Computed values

Crystal  Symmetry  System  Functional  Remark  ¹⁷⁷Hf Fermi contact hyperfine interaction [MHz]  Dipolar ¹⁷⁷Hf hyperfine coupling constant T (A∥ = a_iso + 2T) [MHz]
monoclinic HfO2  P2_1/c  Mg_Hf–C_O, charge 0, spin 1, on the O site with 3 Hf at a mean 2.08 Å, about C1 symmetry, nucleus: Hf with 6 O at 2.03 to 2.28 Å and 1 C at 2.47 Å, 2.47 Å from the atom with the most spin  r2SCAN on HSE06 geometries  the ground state is unsure; the isotropic part lacks core polarization  45.0  4.38